Simulation summary

We ran EAM (force field) on Pt2Pd2Fe3Co3 (Pmm2) (1 + 1 superlattice) and found that its G_VRH is 47.58 GPa, its VRH-averaged elastic modulus E is 131.7 GPa, its VRH Poisson's ratio is 0.384, its longitudinal wave velocity of the polycrystalline aggregate is 4.503 km s⁻¹, its speed of sound (shear waves, polycrystal) is 1.956 km s⁻¹ and its elastic-constant Debye temperature TD is 282.3 K.